First-principles data

When a surface Si atom (bonded to 3 Si, and to C of the adsorbate; 1.7 Å below the adsorbate-free surface's top heavy atom; one of 2 alike) beside reacted hexafluorobutadiene (turned into C4H4F6N2 (with H4N2 from the slab, on Si)) on Si(100)-(2×1) with one NH₂ and one H coadsorbed on each dimer in a non-alternating arrangement along the row (surface concentration Γ = 0.85 nm⁻²) is calculated with r²SCAN+rVV10 (remark: other products may be lower), the shortest Si–Si bond length is 2.32 Å, the max. Si-Si bond distance is 2.42 Å and the Si–C bond length to the adsorbate is 2.03 Å.
When a surface Si atom (bonded to 2 Si and 3 Ti, and to S of the adsorbate; 0.1 Å below the adsorbate-free surface's top heavy atom) beside reacted SF4 (split into S (on Si and Ti), 3 × F (on Ti) and F (on Si and Ti)) on bare C54-TiSi2(001) (coverage 0.64 per nm²) is calculated with r²SCAN+rVV10 (remark: the thin slab distorts; the surface is metastable, as it has a lower form; other products may be lower), the shortest Si–Si bond length is 2.40 Å, the max. Si-Si bond distance is 2.45 Å, the length of the shortest silicon–titanium bond is 2.53 Å, the length of the longest silicon–titanium bond is 2.63 Å and the Si–S bond length to the adsorbate is 2.23 Å.